Computed values

With r²SCAN, we obtain for double perovskite Cs2CuSbBr6 (temperature: 300, carriers: electrons, doping: 19) a fraction of electron scattering due to polar phonons in the pure crystal at 300 K of 97 %, an inverse electron lifetime due to polar phonons in the impurity-free crystal at 300 K of 157.4 per ps, a deformation potential Ξ of the conduction band of 2.4 eV, an ε_∞ used in AMSET of 6.5 and a relative permittivity ε_r (static, AMSET input) of 23.3.